tetratitanium heptaoxide (Ti<sub>4</sub>O<sub>7</sub>) (No. 12) was studied in r2SCAN meta-GGA, where its calculated density equals 4.20 g/cc, its crystal binding energy relative to isolated atoms equals 6.77 eV per atom and its N(E<sub>F</sub>) equals 0.22 per eV per atom. Experiment gives Ti4O7 (room-temperature triclinic, P-1) a density of 4.32 g/cm³ (298 K, X-ray density). Experiment gives Ti4O7 (triclinic, P-1) a cohesive energy of 6.5843 eV per atom (0 K). Within r2SCAN meta-GGA, a (102)-oriented aragonite calcium carbonate surface is found to have a surface energy of 0.56 J/m^2. In experiments on CaCO3 (R-3c), the surface energy is 0.23 J/m² (single crystal, solid-vapour). a (100)-oriented NaNbSiO<sub>5</sub> surface (No. 14) was studied in r2SCAN+rVV10, where its VBM depth below vacuum equals 6.51 eV. The (201) facet of calcia (CaO) (No. 65) was studied in r2SCAN meta-GGA, where its VBM depth below vacuum equals 4.12 eV.